w-Al0.67Sc0.33N(0001) capacitor (Pt(111) electrodes, shorted, V = 0), 8 cation planes thick, ordered alloy with zigzag chains of the rarer cation, fcc Pt strained to fit the film, abrupt single-domain model, with Mo in place of the metal of the electrode's first plane at its top interface, polarized away from the top interface; r2SCAN+rVV10 (remark: not checked against measurements); bulk ⟨Δz⟩ (mean out-of-plane polar cation–anion offset): 0.50 Å